Q: What does optB88-vdW//rev-vdW-DF2 give for RuCl4* → RuCl3* + Cl* on Ru(0001) precovered with 23.6 B/nm² (slab area 1.02 × 10⁻¹⁴ cm² per cell) (remark: the same calculation in rev-vdW-DF2 missed its lab check on clean surfaces' barriers; the surface itself rearranges; a bond is so stretched that an adsorbate may be little more than its pieces; an adsorbed state may be short-lived; the layer has a lower arrangement that the search missed; the barrier may be far too high, as the path may not begin at the reactant's lowest pose; the layer rearranges into a higher form than its reference, and a lower one may exist; the search may have missed a lower arrangement of the layer)?
A: The energy barrier for the surface reaction from the adsorbed initial state is 0.45 eV.

Task: estimate the RPBE//rev-vdW-DF2 result for the reaction Ir(acac)3* → Ir(CH3C(O)CC(CH3)O)(acac)2* + H* on Ir(211) precovered with 5.5 CO per nm² (1.82 nm² cell, acac: acetylacetonate) (remark: the reactant is unbound in this method, so this means little).
Answer: energy barrier for the surface reaction from the adsorbed initial state 1.07 eV

Task: estimate the RPBE//rev-vdW-DF2 result for the reaction Rh(CH2CHCHCH2)(Cp)* → Rh(Cp)* + CH2CHCHCH2* on Rh(211) precovered with 7.9 NH per nm² (slab area 1.78 × 10⁻¹⁴ cm² per cell) (remark: the reactant is unbound in this method, so this means little).
Answer: energy barrier for the surface reaction from the adsorbed initial state 2.05 eV

Task: estimate the r²SCAN+rVV10//rev-vdW-DF2 result for Hf(NH)F2* dissociation into HfF2* and NH* on the Hf/N-terminated HfN(100) surface (remark: the same calculation in rev-vdW-DF2 missed its lab check).
Answer: energy barrier for the surface reaction from the adsorbed initial state 2.04 eV

Task: estimate the optB88-vdW//rev-vdW-DF2 result for the reaction Ni(iPr-amd)2* → Ni(iPr-amd)* + iPr-amd* on Al/Ni-terminated NiAl(110) precovered with 12.2 Al per nm² (1.64 nm² cell, iPr-amd: N,N'-diisopropylacetamidinate) (remark: the same calculation in rev-vdW-DF2 missed its lab check on clean surfaces' barriers; the surface itself rearranges; the saddle has no imaginary mode on a rigid slab).
Answer: energy barrier for the surface reaction from the adsorbed initial state 0.21 eV

Q: What does rev-vdW-DF2 give for the reaction Mo((CH3)3CN)2Cl2* → Mo(CH3C(CH2)(CH3)N)((CH3)3CN)Cl2* + H* on Mo(110) precovered with 9.1 CO per nm² (slab area 1.75 × 10⁻¹⁴ cm² per cell) (remark: this method missed its lab check on clean surfaces' barriers; the surface itself rearranges; the layer rearranges into a higher form than its reference, and a lower one may exist; it may split as it lands; a ligand has nearly left the adsorbed molecule)?
A: The energy barrier for the surface reaction from the adsorbed initial state is 0.84 eV.